First-principles data

compound & functional & internuclear separation of the reacting Sc–Cl bond in the first reactant [Å] & Mayer bond order of the reacting Sc-Cl bond in the first reactant & Hirshfeld partial charge on the Sc atom of the first reactant [e] & separation between the H and O atoms of the second reactant's reacting bond [Å] & MBO(H–O) for the reacting bond in the second reactant \\
\hline
the gas-phase protolysis ScCl3 + CH3CH2OH → Sc(CH3CH2O)Cl2 + HCl & ωB97X-D3(BJ) & 2.27 & 1.09 & 0.70 & 0.96 & 0.98 \\